{"formula": "Ta2WMoSe8", "sg": "P3m1", "case": "P substituting for Se (site 1 of 8), 1 in 24", "xc": "r2SCAN+D3(BJ)", "ΔE_sub [eV]": 1.5}
{"formula": "SnPb4Se4Te", "sg": "Cm, No. 8", "case": "point defect Al_Pb (site 2 of 4), 1 in 12", "xc": "DFT-PBEsol", "ΔE_sub [eV]": 0.4}
{"formula": "GeSb2Te4", "sg": "R3m, No. 160", "case": "point defect Ti_Sb (site 1 of 2), 1 in 8", "xc": "SOGGA11", "remark": "doubtful: it includes the strain energy of another functional's geometry", "ΔE_sub [eV]": -1.3}
{"formula": "Ag3Au3Mg2", "sg": "Immm, No. 71", "case": "point defect Hg_Au (14-fold site), 1 in 12", "xc": "DFT (LDA)", "remark": "doubtful: it includes the strain energy of another functional's geometry", "ΔE_sub [eV]": 0.3}
{"formula": "PdV7", "sg": "I4/mmm, No. 139", "case": "point defect Pt_Pd, 1 in 4", "xc": "DFT-r2SCAN", "ΔE_sub [eV]": -1.4}
{"formula": "ZrSc2N2", "sg": "R-3m, No. 166", "case": "point defect Hf_Sc, 1 in 14", "xc": "DFT-r2SCAN", "ΔE_sub [eV]": 0.4}
{"formula": "Hf4SeS", "sg": "P-6m2, No. 187", "case": "point defect Ti_Hf (3-fold site), 1 in 16", "xc": "SevenNet-l3i5 (machine-learned potential)", "ΔE_sub [eV]": 0.2}
{"formula": "Ga2In4PAs5", "sg": "Pmm2, No. 25", "case": "point defect Sb_As (site 3 of 5), 1 in 10", "xc": "DFT-HSE06", "remark": "doubtful: it includes the strain energy of another functional's geometry", "ΔE_sub [eV]": 0.6}
{"formula": "ZnRh3La2P4", "sg": "P-4m2, No. 115", "case": "point defect Li_Zn, 1 in 4", "xc": "r2SCAN+SOC", "ΔE_sub [eV]": -0.9}
{"formula": "NbWMoS6", "sg": "P3m1", "case": "Se substituting for S (site 1 of 6), 1 in 24", "xc": "HSE06+D3(BJ)", "remark": "doubtful: the cell isn't fully relaxed", "ΔE_sub [eV]": 0.6}
{"formula": "willemite-type Zn2GeO4", "case": "point defect Ga_Ge, 1 in 6", "xc": "DFT-HSE06", "remark": "doubtful: it includes the strain energy of another functional's geometry", "ΔE_sub [eV]": 2.7}
{"formula": "YRhAl4Ge2", "sg": "R-3m", "case": "Co substituting for Rh, 1 in 4", "xc": "DFT (LDA)", "ΔE_sub [eV]": 0.9}
{"formula": "Y8CGe3Te4", "sg": "R-3m, No. 166", "case": "point defect Sb_Ge, 1 in 6", "xc": "DFT-r2SCAN", "ΔE_sub [eV]": -0.7}
{"formula": "Ni2LaMgP2", "sg": "P-3m1, No. 164", "case": "point defect Li_Mg, 1 in 4", "xc": "DFT-r2SCAN", "ΔE_sub [eV]": -0.2}
{"formula": "HfGeO4", "sg": "P-421m, No. 113", "case": "point defect Sb_Ge, 1 in 4", "xc": "WC", "remark": "doubtful: it includes the strain energy of another functional's geometry", "ΔE_sub [eV]": 1.8}
{"formula": "CsAcS2", "sg": "R-3m", "case": "P substituting for S, 1 in 14", "xc": "DFT-PBEsol", "ΔE_sub [eV]": 3.4}
{"formula": "HfCaLi2F8", "sg": "I-4, No. 82", "case": "point defect Pb_Li (site 2 of 2), 1 in 4", "xc": "DFT-PBEsol", "ΔE_sub [eV]": 5.6}
{"formula": "Ta3Si5C8", "sg": "Pm, No. 6", "case": "point defect Sb_Si (site 4 of 5), 1 in 10", "xc": "DFT-r2SCAN", "ΔE_sub [eV]": 2.0}
{"formula": "In2CoZr6", "sg": "P-62m, No. 189", "case": "point defect Ta_Zr (13-fold site), 1 in 18", "xc": "OFR2", "remark": "doubtful: it includes the strain energy of another functional's geometry", "ΔE_sub [eV]": 0.9}
{"formula": "NiPdGe", "sg": "P31m, No. 157", "case": "point defect Sn_Ge (next to 6 Ni and 3 Pd), 1 in 9", "xc": "DFT-HSE06", "ΔE_sub [eV]": 0.9}
{"formula": "Cd2GeAs4", "sg": "Pnma, No. 62", "case": "point defect Sb_Cd, 1 in 8", "xc": "mBEEF", "remark": "doubtful: it includes the strain energy of another functional's geometry", "ΔE_sub [eV]": 1.7}
{"formula": "ZnPd3Y2Si4", "sg": "P-4m2, No. 115", "case": "point defect Cu_Pd (5-fold site), 1 in 12", "xc": "rev-vdW-DF2", "remark": "doubtful: it includes the strain energy of another functional's geometry", "ΔE_sub [eV]": 0.9}
{"formula": "MoNbTa3S10", "sg": "Cm, No. 8", "case": "point defect P_S (site 7 of 10), 1 in 30", "xc": "rVV10", "ΔE_sub [eV]": 2.1}
{"formula": "MnFe2ZnN", "sg": "P4/mmm", "case": "Cd substituting for Fe, 1 in 12", "xc": "DFT-PBEsol", "ΔE_sub [eV]": 2.7}